DFT results

At the MACE-MPA-0 (machine-learned potential) level, BaMg₂Pt (space group No. 160) shows a mean atomic volume of 28.7 A^3/atom.

According to optPBE-vdW, InGaTe2I2 (space group P1) has a mean atomic volume of 39.7 A^3/atom.

At the MACE-MPA-0 (machine-learned potential) level, CaMn₂Si₂N (space group No. 139) (remark: not the ground state) shows a formation energy per atom of -0.60 eV atom⁻¹.

At the MS2 level, SnGeSi4 (space group I-4m2) (-2.25% biaxial strain in the (001) plane, other dimensions held) shows an E_strain of 15.64 meV per atom and a mean in-plane normal stress in the tension-positive convention of -4.966 GPa.